We ran DFT-r2SCAN on an O atom (bonded to 2 In and 2 Zn; 3.95 Å from the defect) at an O vacancy (charge 0; the missing O was bonded to 2 Ga and 1 Zn; nearest metals Ga at 2.1 Å, Ga at 2.4 Å, Zn at 2.6 Å, In at 3.6 Å and In at 3.6 Å) in InGaZnO4 (amorphous, low density, 4.75 g/cm³) (remark: not checked against measurements; a learned potential made the glass; with the core hole its sign may differ) and found that its initial-state O 1s binding-energy shift (relative to its element's mean in the defect-free film) is 0.51 eV and its initial-state O 1s binding-energy shift (relative to the same atom without the defect) is 0.17 eV.